Task: estimate the LAK on r2SCAN geometries result for Zr-doped InP (F-43m, 6.1×10²⁰ cm⁻³, 3.12% of In sites substituted) (periodic neutral dopants, r2SCAN+rVV10 lattice of the undoped material, dopant site symmetry -42m, SOC not included) (remark: not checked against measurements; another form is close in energy, and other methods may prefer it).
Answer: mean energy of the majority-spin Zr d level in the conduction band (above the valence band edge) 2.27 eV, bottom of the majority-spin Zr d level in the conduction band (above the valence band edge) 1.93 eV, top of the majority-spin Zr d level in the conduction band (above the valence band edge) 2.80 eV, filling of the majority-spin Zr d level in the conduction band 0.0 % and share on Zr of the majority-spin Zr d level in the conduction band 49 %